Simulation summary

| formula | symmetry | theory | remark | result |
|---|---|---|---|---|
| TiZrN2 | P-6m2 | r²SCAN+SOC | - | near-Fermi-level density of states (DOS, window half-width ≈ 0.2 eV) 0.279 states/eV per atom |
| AlB4Sb5 | R3m | GGA-PBE | doubtful: it includes the strain energy of another functional's geometry | ΔE_f 0.41 eV per atom |